DFT results

Q: What does r²SCANh give for BaLu2O4 (Fd-3m)?
A: The formation energy from the elements is -3.55 eV atom⁻¹.

Q: What does r²SCAN+rVV10 give for TaBS (R3m)?
A: The formation energy from the elements is -1.06 eV atom⁻¹.